Simulation summary

Compound, Symmetry, System, Functional, Remark, Result
orthorhombic MnGe₂, "Fmmm, orthorhombic", -, r2SCAN, doubtful, orbital moment of the most magnetic element 0.013 μB
cubic ZrCa₆Se₈, "Fm3̄m, cubic", "Va_Se⁰ (5-fold site), 30-atom simulation cell", PBEsol+SOC, "doubtful: the moment doesn't fit the electron count, so bands are partly filled on this k-mesh", "net spin moment of the cell 1.545 μB; largest spin moment on one atom 0.222 μB; largest orbital moment on one atom, in size 0.025 μB"
hexagonal InZrSc(101̄0) surface, "P6₃/mmc, hexagonal", film thickness 17.3 Å, HSE06, doubtful: it includes the strain energy of another functional's geometry, surface energy 1.4 J/m²
orthorhombic Al₄CuPt₃Ca₂, "C222, orthorhombic", "Ga_Al (site 1 of 3), 1/12 substitution", SOGGA11, doubtful: it includes the strain energy of another functional's geometry, substitution energy 0.5 eV
hexagonal SnCu₂Zr, "P6₃/mmc, hexagonal", -, HSE06, -, calculated band gap 0.0 eV
rhombohedral Zn₃Mg₂SSe₄, "R3m, rhombohedral", "Ag_Mg (site 2 of 2), 1/8 substitution", r2SCAN, -, substitution energy 3.5 eV
rhombohedral AuCaBa₂, "R3m, rhombohedral", "Va_Ba⁰ (12-fold site), 28-atom simulation cell", r2SCAN, -, density of states within about 0.4 eV of the Fermi level 1.059 states/eV per atom
orthorhombic Sn₇NbIr₄, "Immm, orthorhombic", two dopants in close proximity, revTPSS, -, density of states within about 0.4 eV of the Fermi level 0.374 states/eV per atom